DFT results

α-quartz SiO2, Al–As complex (Al_Si–As_Si), charge +1, spin 1/2, about C1 symmetry, nucleus: O with 1 Si at 1.60 Å and 1 Al at 1.68 Å, 2.77 Å from the atom with the most spin by HSE (remark: HSE06, which gave the structure, may spread the hole too far) => p-orbital spin population in the atom's PAW sphere 0.067 electrons
amorphous InGaZnO4 of low density (5.53 g/cm³), O atom (bonded to 1 In and 2 Ga at 1.86 to 2.06 Å), defect-free, quenched sample 3 by HSE06 on r2SCAN geometries (remark: such values missed their lab check; a learned potential made the glass) => ¹⁷O QCC (C_Q) 4.54 MHz